The reaction OH* + H2S → SH* + H2O (surface group's replacement) on hydroxylated rutile SnO₂(110) with terminal OH at 4.7 nm⁻² and bridging OH at 4.7 nm⁻² (lateral cell area of 1.29 nm²) was studied in r²SCAN+rVV10 (remark: sensitive to the slab's thickness), where its q_Bader of the reacting Sn atom at the TS equals 2.48 e, its q_Bader of the reacting O atom at the TS equals -1.28 e, its q_Bader of the reacting S atom at the TS equals -0.53 e and its q_Bader of the reacting H atom at the TS equals 0.59 e.